Computed values

interstitial H in amorphous InGaZnO4 (cooled at 270 K/ps), charge -1, with H bonded to Zn at 1.59 Å, In at 1.83 Å, and 2.53 Å from the nearest O by r²SCAN (remark: a learned potential made the glass; this method's wavenumbers just missed their lab check) -> highest harmonic wavenumber of H 1937 cm⁻¹, net Bader charge of H -0.43 e